Simulation summary

Within r2SCAN+rVV10, TlMg2Br6 (P-1) is found to have a density ρ of 4.67 g/cc and a cohesive energy E$_c$ of 2.97 eV per atom.
Within r2SCAN, Al3 Cu1 Zr2 (P6$_3$/mmc) (no spin) is found to have a density ρ of 5.37 g/cc, a cohesive energy E$_c$ of 4.90 eV per atom and a density of states at the Fermi level of 0.739 per eV per atom.